DFT results

According to PET-OMat-S (machine-learned potential), a neutral silver vacancy in TaAgS2 (P6_3/mmc) (32-atom cell, from the pure elements) has an E_f of -0.08 eV. According to PET-OMat-S (machine-learned potential), a neutral silicon-on-tin antisite (next to 1 Ge, 1 Si and 2 Sn) in Sn5Ge4Si3 (Cm) (36-atom cell, from the pure elements) has an E_f of -0.25 eV. According to PET-MAD-S 1.6 (machine-learned potential), a neutral lanthanum-on-platinum antisite (site 1 of 3) in La2Pt4SnSi3 (P-4m2) (30-atom cell, from the pure elements) has an E_f of 2.68 eV. According to HSE06, a neutral tellurium vacancy (site 2 of 2) in NbMo3Se6Te2 (P3m1) (36-atom cell, from the pure elements) (remark: doubtful: it includes the strain energy of another functional's geometry) has an E_f of 2.52 eV. At the HSE06 level, a neutral O interstitial in Ba5Au2O8 (I4/mmm) (30-atom cell, from the pure elements) (remark: doubtful: it includes the strain energy of another functional's geometry) shows an E_f of 1.65 eV. According to PBEsol, a neutral titanium interstitial in Ti5Co3 (P6_3/mcm) (32-atom cell, Co-rich) has an E_f of 2.23 eV. According to PBEsol, a neutral cobalt vacancy (site 2 of 2) in TiCo2Pt (P4_2/mmc) (32-atom cell, from the pure elements) has an E_f of 1.89 eV. According to rMS-RPBEl, a neutral In-on-Pd antisite (site 1 of 3) in Mg4Pd3In (P4/mmm) (32-atom cell, from the pure elements) (remark: doubtful: it includes the strain energy of another functional's geometry) has an E_f of 1.41 eV. At the HSE06 level, a neutral cadmium-on-zinc antisite (site 3 of 6) in CdZn6Se7 (R3m) (42-atom cell, from the pure elements) (remark: doubtful: it includes the strain energy of another functional's geometry) shows an E_f of 0.35 eV. At the PET-OMAD-S (machine-learned potential) level, a neutral platinum vacancy in PtZn3 (Pm-3m) (32-atom cell, Zn-rich) shows an E_f of 0.02 eV. At the PBEsol level, a neutral zirconium vacancy in Zr3CoPtNiAl3 (P3) (27-atom cell, from the pure elements) shows an E_f of 3.70 eV. At the MACE-MPA-0+D3(BJ) (machine-learned potential) level, a neutral platinum vacancy in SnPtS4 (P3m1) (24-atom cell, from the pure elements) shows an E_f of 3.87 eV. At the HSE06 level, a neutral aluminum interstitial in LaPt3Al2 (P6/mmm) (36-atom cell, from the pure elements) (remark: doubtful: it includes the strain energy of another functional's geometry) shows an E_f of 1.52 eV. According to PBEsol, a neutral interstitial hydrogen atom in HfIr6Ga5 (Immm) (24-atom cell, from the pure elements) has an E_f of 0.66 eV. At the MACE-MPA-0 (machine-learned potential) level, a neutral Cs vacancy (site 1 of 2) in Cs2Sn2O3 (R-3m) (28-atom cell, from the pure elements) shows an E_f of 1.78 eV. At the r2SCAN level, a neutral interstitial argon atom in SrPt5 (P6/mmm) (36-atom cell, Sr-rich) shows an E_f of 4.05 eV. At the MS1 level, a neutral zirconium vacancy (next to 4 C and 2 N) in ZrNbCN (Pmm2) (32-atom cell, from the pure elements) (remark: doubtful: it includes the strain energy of another functional's geometry) shows an E_f of 5.01 eV. At the r2SCAN level, a neutral interstitial hydrogen atom in RbMgBiCl6 (P312) (27-atom cell, from the pure elements) shows an E_f of 1.91 eV. According to r2SCAN, a neutral indium vacancy (next to 1 N) in In3NP2 (P3m1) (under +0.8% of biaxial strain in the (0001) plane ({111} on the underlying cubic axes), 24-atom cell, from the pure elements) (remark: doubtful: it includes the strain energy of another functional's geometry) has an E_f of 3.94 eV. According to PBEsol, a neutral terbium vacancy in TbAg2Si2 (I4/mmm) (25-atom cell, from the pure elements) has an E_f of 4.13 eV. At the HSE06+D3(BJ) level, a neutral phosphorus interstitial in AlPS4 (C2/m) (48-atom cell, from the pure elements) (remark: doubtful: it includes the strain energy of another functional's geometry) shows an E_f of 2.34 eV. At the PET-OMat-S (machine-learned potential) level, a neutral zirconium-on-germanium antisite in ZrTiGeSi3 (C222_1) (36-atom cell, from the pure elements) shows an E_f of 0.68 eV. At the HSE06 level, a neutral As vacancy (site 2 of 4) in InAl3As4 (P3m1) (32-atom cell, from the pure elements) (remark: doubtful: it includes the strain energy of another functional's geometry) shows an E_f of 3.94 eV. At the mBEEF level, a neutral iron vacancy (site 3 of 6) in MnFe14Ga (Cmmm) (32-atom cell, from the pure elements) (remark: doubtful: it includes the strain energy of another functional's geometry) shows an E_f of 1.43 eV. At the HSE06 level, a neutral yttrium vacancy in YAgAl (P31m) (54-atom cell, from the pure elements) (remark: doubtful: it includes the strain energy of another functional's geometry) shows an E_f of 2.94 eV. According to r2SCAN, a neutral oxygen vacancy (site 1 of 9) in Al2O3 (Pm) (30-atom cell, Al-rich) has an E_f of 1.48 eV. According to MACE-MPA-0 (machine-learned potential), a neutral aluminum vacancy (site 1 of 2) in Al4ZrTiO10 (Amm2) (48-atom cell, from the pure elements) has an E_f of 11.40 eV. At the r2SCAN level, a neutral Pt vacancy in PtGe2 (P-1) (36-atom cell, Ge-rich) shows an E_f of 2.06 eV. According to PBEsol, a neutral Ru interstitial in Ru5Al6 (C2/m) (33-atom cell, Al-rich) (remark: doubtful: it relaxed to a cell whose proportions differ from the given one's by over 8%) has an E_f of -0.15 eV. At the r2SCAN level, a neutral Pt vacancy in Fe3PtNi4 (Pmmm) (32-atom cell, from the pure elements) shows an E_f of 1.72 eV. According to GAM, a neutral Co vacancy (6-fold site) in FeCo2 (R3m) (24-atom cell, Fe-rich) (remark: doubtful: it includes the strain energy of another functional's geometry) has an E_f of 0.31 eV. According to r2SCAN, a neutral lead vacancy (site 1 of 4) in Pb7SeTe6 (P-1) (28-atom cell, from the pure elements) (remark: doubtful) has an E_f of 2.08 eV.